Compound	Symmetry	System	Functional	Remark	Result
a-Ga-Zn-O (cation ratio Ga:Zn = 1:2)	-	Ga atom (bonded to 5 O; 3.69 Å from the defect) at interstitial H (charge -1; as H on metal; nearest metals Zn at 1.7 Å, Zn at 1.7 Å, Zn at 2.6 Å, Ga at 2.7 Å and Zn at 2.7 Å)	r²SCAN	not checked against measurements; a learned potential made the glass; usually not the lowest form at this charge; without the cell's charged background, about 0.2 eV higher per unit of positive charge; with the core hole its sign may differ	initial-state Ga 1s binding energy relative to the average for gallium in the defect-free film 0.24 eV; initial-state ΔBE(Ga 1s) vs. the same atom without the defect 0.04 eV
silicon-rich amorphous SiN:H containing 13 at.% hydrogen (modeled as Si52N56H16)	-	reaction Si-N + HCl → Si-Cl + H-N of one molecule with one Si-N bond, one representative 1.75 Å bond, attacked Si coordinated by 1 H and 3 N, leaving N by 3 Si at 108° and 133° to that bond	PBE0-D3(BJ) on r2SCAN+rVV10 geometries	the glass is a bond-switching model; the highest of 2 saddles	calculated transition-state band gap at Γ 4.05 eV
N-decorated V_O near the interface between Al2O3 and cation-terminated In0.5Ga0.5As(001)	-	0.1 Å beneath interface 1 in In0.5Ga0.5As, upper cation-terminated (001) In0.5Ga0.5As–Al2O3 interface	HSE	one site in one model; this method missed its lab check	A_iso(14N) of the atom with the highest spin population, q = 0 27.9 MHz
corundum (Al2O3)	-	substitutional bismuth on the aluminum site, charge state +2	GGA-PBEsol	-	Bi-O bond length (3 nearest O atoms) 2.03 Å; Bi–O bond-stretching force constant (3 nearest O neighbours) 16.9 eV/Å²; Bi–O distance (4th to 6th nearest O atoms) 2.13 Å; bond-stretching force constant k between Bi and its 4th through 6th closest O atoms 8.9 eV/Å²
hydroxylated monoclinic HfO2(-111), with 2.3 terminal OH, 2.3 bridging OH and 2.3 H2O per nm²	-	O atom (bonded to H and C; donating an H bond to O) of intact adsorbed HCOOH, coverage 0.76 per nm²	r2SCAN ΔSCF on r2SCAN+rVV10 geometries	its lab check passed, but had no case like this; at best metastable, as a reacted form is lower	O 1s BE (vs. E_vac of the adsorbate-free surface, one-point calibration to experiment) 538.20 eV; XPS chemical shift of O 1s from the substrate component 3.46 eV; initial-state part of BE(O 1s) − BE(substrate O 1s) 2.03 eV; final-state relaxation term in BE(O 1s) − BE(substrate O 1s) 1.43 eV
α-cristobalite SiO2(101) with 4.9 single silanols per nm²	-	band of the antisymmetric deformation of CH3 bonded to two Al (2 modes per cell) at the reacting site after the step O-SiMe3* + Al2Me6 → O-Al2Me5* + SiMe4 (earlier: SiMe3(NMe2) binds at O-H and loses NMe2 as HNMe2), 1.6 nm² cell	GGA-PBEsol	not checked against measurements; the product may have lower forms	integrated IR absorption intensity per cell, polarised along the surface normal 0.9 km/mol
trigonal Ta2C	P-3m1, #164	substitutional lanthanum on the tantalum site, chemical-potential range limited by precipitation of the pure elements or by vacancies forming spontaneously, without other compounds as competing phases	r²SCAN	not checked against measurements	solution energy of La under Ta-rich conditions, relative to bulk La 4.81 eV; solution energy of La under C-rich conditions, relative to bulk La 3.71 eV
cubic diamond (C)	-	substitutional lithium, charge -1, spin 1, about Cs symmetry, nucleus: C with 4 C at 1.53 to 1.55 Å, 2.38 Å from the atom with the most spin, mean of 4 alike	r2SCAN on HSE06 geometries	in a test radical the isotropic part was over 25% off the all-electron value	isotropic ¹³C hyperfine coupling constant 15.3 MHz; axial component b of the carbon-13 hyperfine tensor (A∥ = a + 2b) 2.50 MHz
freestanding HfO2 membrane with (001) faces and 6 cation layers, derived from the antipolar orthorhombic Pbca polymorph	-	indexed on a 10.0 × 5.2 × 5.0 Å cell, bare, doped with 1 La for Hf and 1 interstitial H per 52 Å² cell, dopants in the middle layers	one-shot HSE06 on r2SCAN+rVV10 orbitals and geometries	not checked against measurements; the k-mesh can miss a band edge	ionization energy (IE) on the side with the higher vacuum energy 7.84 eV; IP (surface with the lower vacuum level) 6.87 eV; EEA on the high-vacuum-level side of the film 2.78 eV; χ (surface with lower E_vac) 1.81 eV; calculated band gap (counting any surface states) 5.06 eV
a-Ga-Zn-O (cation ratio Ga:Zn = 2:1)	-	Ga atom (bonded to 4 O; 3.50 Å from the defect) at interstitial H (charge +1; as a hydroxyl; nearest metals Zn at 2.4 Å, Ga at 2.4 Å, Ga at 2.6 Å, Zn at 2.6 Å and Ga at 2.8 Å)	HSE06 on r2SCAN geometries	such values missed their lab check; a learned potential made the glass; includes a lasting rearrangement of the glass	⁷¹Ga QCC (C_Q) 16.7 MHz
gaseous MgCp(OtBu)	-	name: (tert-butoxo)(cyclopentadienyl)magnesium	binary-encounter-Bethe (BEB) theory on G0W0 levels//ωB97X-D3(BJ)	not checked against measurements	electron collisional ionisation rate coefficient in a Maxwellian plasma with kT_e = 2 eV 8.9e-16 m³/s; electron collisional ionisation rate coefficient in a Maxwellian plasma with kT_e = 3 eV 6.5e-15 m³/s; electron collisional ionisation rate coefficient in a Maxwellian plasma with kT_e = 5 eV 4e-14 m³/s; electron collisional ionisation rate coefficient in a Maxwellian plasma with kT_e = 10 eV 2e-13 m³/s
α-quartz GeO2	P3121	interstitial Ru, in the lowest form on its migration path	r²SCAN	the supercell may bias an open shell's anisotropy; not checked against measurements	lowest eigenvalue of the elastic dipole tensor in charge state +1, with the Fermi level at the VBM (positive for lattice expansion) -0.9 eV; intermediate principal value of the elastic dipole tensor (positive = expansive) for charge state +1, Fermi level at the VBM 2.9 eV; largest principal elastic dipole component, q = +1, Fermi level referenced to and set at the VBM (positive sign for lattice dilation) 7.3 eV
reaction CoCp(CO)2* → CoCp(CO)* + CO* on Si-terminated CoSi2(111) precovered with 5.4 CH3 per nm²	-	slab area 1.49 × 10⁻¹⁴ cm² per cell	rev-vdW-DF2	this method missed its lab check on clean surfaces' barriers; the surface itself rearranges	activation barrier relative to the adsorbed reactant 0.23 eV; energy of the activated complex relative to the reactant in the gas phase -0.97 eV; transition-state energy relative to that on the clean surface, both referenced to the gas phase -0.49 eV
IrF6 on IrSi(011) (axes b < a < c), Si termination, precovered with 10.2 H per nm²	-	slab area 1.57 × 10⁻¹⁴ cm² per cell	optB88-vdW//rev-vdW-DF2	the same calculation in rev-vdW-DF2 missed its lab check on clean surfaces	adsorption energy ΔE_ads (exothermic negative) -4.06 eV
rutile TiO2	-	substitutional rhenium on the titanium site, total spin moment of 0 μB in the +3 charge state and 1 μB in the +2 charge state	HISS	depends on the cell's size	configuration-coordinate difference ΔQ between the q = +3 and q = +2 equilibrium geometries 2.09 amu^½ Å; maximum displacement of any atom between the q = +3 and q = +2 geometries 0.11 Å
Ge	-	vacancy–arsenic defect pair (Vac_Ge–As_Ge), at the measured lattice, charge 0, spin 1/2, about Cs symmetry, nucleus: As with 3 Ge at 2.48 Å, part of the defect, 3.62 Å from the atom with the most spin	HSE	probably depends on the cell's size; sensitive to the k-mesh; rough, as it's sensitive to the k-mesh; the isotropic part lacks core polarization; in a test radical the isotropic part was over 25% off the all-electron value	⁷⁵As principal hyperfine coupling constant of smallest magnitude -0.16 MHz; ⁷⁵As hyperfine principal component A2 (ordered by magnitude) 1.63 MHz; ⁷⁵As hyperfine principal component Azz (largest in magnitude) 2.59 MHz
a-Zr2Al2O7	-	one H2 molecule, at the minimum-energy site of one simulation cell, centre 1.21 Å from the closest atom of the guest-free glass, closest contact H···Al = 2.09 Å	rev-vdW-DF2 on r2SCAN+rVV10 geometries	not checked against measurements; a learned potential made the glass; bonds of the glass change; for the intact gas, which may also react with the glass	insertion energy (from the gas phase, negative when bound) 0.67 eV
amorphous InGaZnO4 with 6.9 OH/nm²	-	band of the rock of CH3 bonded to Sn (the lower in wavenumber of 2 such; 3 modes per cell) at the reacting site before the step O-SnMe3* + H2O → O-SnMe2(OH)* + CH4 (earlier: SnMe4 binds at O-H and loses Me as CH4), computational cell 1.2 nm² in area	GGA-PBEsol	such values missed their lab check in r2SCAN+rVV10; one small patch, and a learned potential made the glass	mean harmonic wavenumber weighted by IR intensity 701 cm^-1
GaN(10-10) with 2.0 × 10¹⁴ OH cm⁻² replaced by Cl, starting from one OH per top Ga and one H per top N	-	reaction OH(surface) + 1/2 Cl2(g) → Cl(surface) + 1/2 O2(g) + 1/2 H2(g), periodic surface cell, 0.99 nm² in area	RPBE//r2SCAN+rVV10	not checked against measurements	coverage-averaged reaction energy, 0 → this coverage 1.02 eV
β-Si3N4(0001) with 6.0 NH2 and 6.0 NH per nm²	-	etch step (*N)2(*NH)SiF + HF(g) + H2O(g) → (*N)2SiF2···*NH2 + H2O(g) (HF adding across the Si-N back bond (to *NH), with H2O as the proton's relay; biaxially strained by -4%), 1.38 nm² cell	rev-vdW-DF2//r2SCAN+rVV10	r2SCAN+rVV10 missed its lab check on barriers; other bonds change too	activation energy from the adsorbed state 1.44 eV; ΔETS vs. isolated reactants 0.10 eV; backward barrier from a reaction intermediate 0.78 eV; overall activation energy (maximum energy rise from any state to any later state, desorption included) 1.64 eV
bare Mo(110) surface	-	band of the bend of CH bonded to two C and two Mo (mixed with the C-C stretch of CH bonded to two C and Mo; the highest in wavenumber of 7 such; one mode per cell) at the reacting site after the step RuCp2 → Ru(C5H5)* + C5H5*, computational cell 1.1 nm² in area	GGA-PBEsol	such values missed their lab check in r2SCAN+rVV10; the product may have lower forms	harmonic frequency ω 1307 cm^-1
V_N–Cl complex near the SiO2/GaN(1-100) interface	-	0.5 angstroms inside the GaN from interface 1	HSE	one site in one model; a metastable level; includes a wider rearrangement of the stack; its depth differs with its charge; this method missed its lab check	(+1/0) charge transition level above the VBM of GaN 1.40 eV
amorphous mixed oxide of indium, gallium and zinc in the atomic proportions 1:3:6	-	O atom (bonded to 4 Zn; to 1 In and 4 Zn without the defect; 3.51 Å from the defect) at interstitial H (charge -1; as a hydroxyl; nearest metals Zn at 2.3 Å, Zn at 2.4 Å, Ga at 2.6 Å, Zn at 2.6 Å and In at 3.0 Å)	HSE06 on r2SCAN geometries	such values missed their lab check; a learned potential made the glass; metals trap two of the electrons, and in HSE06 such forms are almost never as stable as charge +1; includes a lasting rearrangement of the glass; the sign means little, as η is near 1	electric quadrupole coupling constant C_Q of the O-17 nucleus -1.21 MHz
adlayer of CH3CH(CH2)CH3 on the Al-terminated (110) facet of ZrAl3 in the D0₂₃ structure	-	slab area 1.47 × 10⁻¹⁴ cm² per cell	RPBE//rev-vdW-DF2	not checked against measurements	integral formation energy per adsorbate at 4.8 nm⁻², CH4(g)/H2(g) references 3.70 eV; integral formation energy per adsorbate at 5.4 nm⁻², CH4(g)/H2(g) references 4.10 eV
tetragonal ZrSiO4	I41/amd, #141	fluorine–aluminum defect pair (F_O–Al_Si), charge -1, spin 1/2, about Cs symmetry, nucleus: O with 1 Si at 1.62 Å and 2 Zr at 2.15 to 2.34 Å, 2.34 Å from the atom with the most spin	HSE	-	Fermi contact hyperfine coupling a_iso of ¹⁷O 1.48 MHz; ¹⁷O dipolar hyperfine coupling T (A∥ = a_iso + 2T) -0.63 MHz; oxygen-17 quadrupole coupling constant (QCC) -3.13 MHz; asymmetry parameter η 0.70; site spin magnetisation (Voronoi-cell integration) 0.009 electrons; PAW-sphere p spin population of the atom -0.001 electrons
(0001) facet of LaF3	-	ligand transfer F* + BCl3 → Cl* + BFCl2, which hands Cl to a top La atom (originally bonded to 9 F; already with 1 Cl in place of as many F), periodic surface cell, 1.33 nm² in area	HSE06-D3(BJ)//r2SCAN+rVV10	not checked against measurements; other bonds change too	reaction energy from the separated reactants to the separated products -0.83 eV; ΔE from separated reactants to adsorbed products, prior to desorption -1.26 eV; E_des(product) 0.43 eV
alpha-AlF3 (01-12), 5-fold coordinated site	-	reaction Al* + 3 F* + 3 Hdmae(g) → Al vacancy + Al(dmae)3(g) + 3 HF(g) (dmae = 2-dimethylaminoethoxide) at a top Al atom (originally bonded to 5 F), periodic surface cell, 1.92 nm² in area	r2SCAN+rVV10	this method missed its lab check on which materials etch	ΔE_rxn per atom removed (overall reaction) 5.46 eV
gas-phase abstraction pathway from Al(CH3)3 + F to Al(CH2)(CH3)2 + HF	-	-	ωB97X-D3(BJ)	-	internuclear separation of the reacting C–H bond in the first reactant 1.10 Å; MBO of the reacting C–H bond in reactant 1 0.94; Hirshfeld partial charge on the Al atom of the first reactant 0.59 e; partial charge on the reacting carbon atom of the first reactant (Hirshfeld) -0.32 e
3C-SiC (F-43m) with Mn on 3.12% of the C sites (1.5×10²¹ cm⁻³)	-	periodic array of neutral dopants, at the undoped r2SCAN lattice, site symmetry m, no spin-orbit coupling	LAK on r2SCAN geometries	not checked against measurements; another form is close in energy, and other methods may prefer it; the valence band edge is ill-defined	doping-induced shift of the lowest level of the split valence band edge (minority spin) -0.337 eV; spectral weight of the lowest VBM-derived level (minority spin) 35 %; ΔE_VBM (doped − undoped, 2nd-lowest sublevel, minority spin) -0.260 eV; VBM spectral weight in the second lowest of its split levels (minority spin) 25 %; doping-induced energy shift of the third-lowest VBM-derived level, minority spin 0.406 eV; minority-spin spectral-weight fraction of the third-lowest VBM-derived level 14 %
unmodified NiAl (110) surface	-	ordered monolayer of the phosphonic acid C18H39O3P (R-PO(OH)2 → RPO3H* + ½ H2, R = octadecyl)	r2SCAN+rVV10 on rev-vdW-DF2 geometries	not checked against measurements; a small difference, which magnifies errors	differential reaction energy per molecule from 3.46 to 4.33 molecules/nm² (negative = favorable) -4.3 eV
amorphous In-Ga-Zn oxide (In:Ga:Zn = 5:1:6)	-	O atom (bonded to 2 In and 2 Zn; 3.07 Å from the defect) at an O vacancy holding two H (charge 0; as two H on metals; the missing O was bonded to 4 Zn; nearest metals Zn at 1.9 Å, Zn at 1.9 Å, Zn at 1.9 Å, Zn at 2.2 Å and Ga at 3.5 Å)	LAK on r2SCAN geometries	such values missed their lab check; a learned potential made the glass	electric quadrupole coupling constant C_Q of the O-17 nucleus -1.46 MHz
Si(110), with one H on each top Si atom	-	etch step (*Si)(*SiH)2Si(OH) + H2O(g) + NH3(g) → (*SiH)2Si(OH)2 + *SiH + NH3(g) (H2O breaking the Si-Si back bond, with NH3 as the proton's relay), 1.25 nm² cell	rev-vdW-DF2//r2SCAN+rVV10	r2SCAN+rVV10 missed its lab check on barriers; a higher saddle may lie on the way; the saddle covers only a later part of the step	activation energy from the adsorbed state 1.56 eV; ΔETS vs. isolated reactants 0.67 eV